Simulation summary

Q: What does r2SCAN meta-GGA give for a-SiO2 covered by Al3Ti (remark: a learned potential made the glass)?
A: The effective metal work function is 3.869 eV, the Φm of the separated electrode is 4.080 eV and the unrelaxed work of adhesion is 0.797 J m-2.

Q: What does r2SCAN+rVV10 give for F-43m CdS(111)A on P-6m2 InSe(0001)?
A: The interfacial work of separation is 0.37 J m-2, the minimum interfacial distance is 3.06 Å and the interface dipole is 0.38 eV.

Task: estimate the r2SCAN+rVV10 with HSE06 band edges result for the PtSTe/MoSe2 vdW heterojunction.
Answer: conduction band offset ΔEc (positive if lower in MoSe2) 0.033 eV

Q: What does r2SCAN+rVV10 give for cubic Sc4C3(100)/cubic Ho2O3(100)?
A: The interfacial work of separation is 2.76 J m-2, the minimum interfacial distance is 2.01 Å and the interface dipole is 1.97 eV.